Calculated properties

orthorhombic Ti3VRu2Si4 (Amm2), +3% [010] uniaxial strain | r²SCAN | electronic DOS in a window of about ±0.2 eV centered on the Fermi energy: 0.601 states/eV per atom | spin polarisation near the Fermi level: -8.80 % | highest spin magnetic moment among all atomic sites: 1.347 Bohr magnetons | E(ε) − E(0): 12.06 meV per atom | σ_uniaxial (tensile > 0): 8.742 GPa
trigonal Au2In2Sn (P3m1) | r²SCAN | electronic DOS in a window of about ±0.2 eV centered on the Fermi energy: 0.389 states/eV per atom
tetragonal Fe2Pt3Ni2 (I4mm) | HSE | electronic DOS in a window of about ±0.2 eV centered on the Fermi energy: 0.350 states/eV per atom | spin polarisation near the Fermi level: -36.10 % | highest spin magnetic moment among all atomic sites: 3.494 Bohr magnetons
orthorhombic SrAuSi2 (Cmcm), fixed SrPdSi2 cell | r2SCAN+SOC | electronic DOS in a window of about ±0.2 eV centered on the Fermi energy: 0.319 states/eV per atom
Ca2TiS2Se2 (I4/mmm) | GGA-PBEsol | electronic DOS in a window of about ±0.2 eV centered on the Fermi energy: 0.219 states/eV per atom
tetragonal CuAlOTe (P4/nmm) | r²SCAN | electronic DOS in a window of about ±0.2 eV centered on the Fermi energy: 0.399 states/eV per atom
tetragonal In3GaAs3P (P4/mmm), under biaxial strain of +1.2% in the (001) plane | PBEsol+D3(BJ) | electronic DOS in a window of about ±0.2 eV centered on the Fermi energy: 0.571 states/eV per atom
tetragonal YMnFeGe2 (I-4m2), under biaxial strain of -0.75% in the (001) plane | GGA-PBEsol | electronic DOS in a window of about ±0.2 eV centered on the Fermi energy: 0.534 states/eV per atom | spin polarisation near the Fermi level: -23.53 % | highest spin magnetic moment among all atomic sites: 2.302 Bohr magnetons | magnetocrystalline anisotropy K per atom (K > 0 for an easy axis): 0.098 meV per atom | magnetocrystalline anisotropy energy per unit volume (positive values favor an easy axis): 1.003 MJ/m³ | orbital magnetic moment of the most magnetic element: 0.023 Bohr magnetons